Computed values

compound; space group; system; theory; remark; result
(10-10) surface of fluorinated wurtzite-type ZnO, 11.9 F atoms/nm²; -; ligand transfer F* + PCl3 → Cl* + PFCl2, which hands Cl to a top Zn atom (originally bonded to 4 F and 1 O), 1.34 nm² surface cell; transition-state theory on RPBE//r2SCAN+rVV10; "r2SCAN+rVV10 missed its lab check on barriers; a higher saddle may lie on the way; the barrier may be largely the molecule's release from another site; the surface is metastable, as it has a lower form"; "common logarithm of the reaction frequency per free site in s⁻¹ at 150 °C, gas supplied at 1 Torr -15.8; common logarithm of the reaction frequency per free site in s⁻¹ at 250 °C, gas supplied at 1 Torr -12.6; common logarithm of the reaction frequency per free site in s⁻¹ at 350 °C, gas supplied at 1 Torr -10.5"
monoclinic hafnium(IV) oxide; P21/c, #14; Sc_Hf-C_O complex, charge +1, spin 1, on the O site with 3 Hf at a mean 2.08 Å, about C1 symmetry, nucleus: O with 4 Hf at 2.11 to 2.26 Å, 2.56 Å from the atom with the most spin; r2SCAN on HSE06 geometries; "the ground state is unsure; in a test radical the isotropic part was over 25% off the all-electron value"; "isotropic ¹⁷O hyperfine constant A_iso -8.64 MHz; A_dip(¹⁷O) (A∥ = A_iso + 2A_dip) -2.34 MHz"
HfO2/SiO2/(001) Si heterostructure; -; "O atom (bonded to 4 Hf at 2.22 to 2.34 Å; 4.6 Å from the defect's centre; 3.3 Å into the amorphous HfO2 from the SiO2/HfO2 interface nearest the channel's upper face) at an O vacancy (charge +2; 2.7 Å into the amorphous HfO2 from the SiO2/HfO2 interface nearest the channel's upper face) in a stack"; hybrid DFT (HSE06); one small model of the interface; O IAO charge (ground state) -0.81 e
single oxygen vacancy near the interface between (100)-oriented orthorhombic HfO2 and the amorphous SiO2 beneath it; -; 3.0 Å into the orthorhombic HfO2 from interface 1, total charge 0, reaction: among the atoms of the O vacancy + H2, a step that breaks Hf-H and forms Hf-H and Hf-H; HISS; "one path at one site in one model; the start was held apart, and is no minimum; not checked against measurements"; reaction energy, ΔE -0.67 eV